- triclinic C10H10BrClN2OS (space group P-1, #2): r²SCAN+rVV10 bulk modulus K 13 GPa
- MgCo4Ge6 (space group I-42m): r2SCAN bulk modulus K 142 GPa
- orthorhombic Y2Pd2Al (space group Immm, #71): r2SCAN ρλ along the worst axis 30.6 ×10⁻¹⁶ Ω m²
- trigonal RbNiRhCl6 (space group P312, #149): HSE06 largest absolute integrated magnetization in any Ni atomic sphere 1.69 μB
- monoclinic Rb2Np2SnSe6 (space group C2/m, #12): HSE06 calculated band gap 1.37 eV
- tetragonal Ta2NbAl (space group P4/mmm, #123): r2SCAN occupation n_5d per Ta atom 4.0, tantalum 5d band centre (filled states only, Fermi level at zero) -2.13 eV, occupation n_4d per Nb atom 4.4, niobium 4d band centre (filled states only, Fermi level at zero) -2.01 eV, occupation n_3p per Al atom 2.4, aluminum 3p band centre (filled states only, Fermi level at zero) -2.89 eV
- orthorhombic Ba8Au3N (space group C222, #21): r2SCAN modulus of rigidity (G) 7.4 GPa, E 19.1 GPa, ν 0.28, calculated density 5.14 g cm⁻³, B 14.1 GPa, universal anisotropy index A^U 0.38
- La2Ni3RuGa4 (space group P-4m2): r2SCAN CIE L* 81, colour parameter a* -3, colour coordinate b* 11, C* 11
- tetragonal Sr2TiRuO6 (space group I4/m, #87): HSE06 calculated band gap 0.38 eV
- hexagonal Mg2Rh12P7 (space group P-6, #174): r2SCAN average partial charge on magnesium by Bader partitioning 1.67 e, average partial charge on rhodium by Bader partitioning -0.20 e, average partial charge on phosphorus by Bader partitioning -0.13 e
- monoclinic Sc2HfZrAs4 (space group P2/m, #10): r2SCAN real dielectric function ε1(633 nm) 6.8, dielectric loss factor ε″ at 633 nm wavelength 9.0
- rhombohedral Sc3RhO6 (space group R-3, #148): r2SCAN average electron effective mass 3.30 m_0